Computed values

Si(111):H, reaction SiCl4(g) + H* → SiCl3* + HCl(g) (exchange with a surface group; the two bonds swap partners) at a surface Si atom, cell area 1.15 nm²
functional: transition-state theory on HSE06-D3(BJ)//r2SCAN+rVV10
remark: not checked against measurements
log10 of the reaction rate per free site (s⁻¹) from the gas phase at 1 Torr and 400 °C: -14.2
log10 of the reaction rate per free site (s⁻¹) from the gas phase at 1 Torr and 600 °C: -10.3
log10 of the reaction rate per free site (s⁻¹) from the gas phase at 1 Torr and 800 °C: -7.8
log10 of the reaction rate per free site (s⁻¹) from the gas phase at 1 Torr and 1000 °C: -6.0
log10(kf/s⁻¹) at 400 °C starting from the adsorbed pre-reaction complex: -6.3
log10(kf/s⁻¹) at 600 °C starting from the adsorbed pre-reaction complex: -1.8